DFT results

HfTiNbVN4 [P2/m]; PET-OMat-S (machine-learned potential); bulk modulus B 257 GPa
Si [Ia-3]; PBE; bulk modulus B 85 GPa; vs expt.: bulk modulus 117 GPa (Si-III (bc8), pressure derivative fixed at 5, compression)
LiTi2Se4 [Fd-3m]; MACE-MPA-0 (machine-learned potential); bulk modulus B 44 GPa
ZrHf2N4 [R3m]; PET-OMAD-S (machine-learned potential); bulk modulus B 213 GPa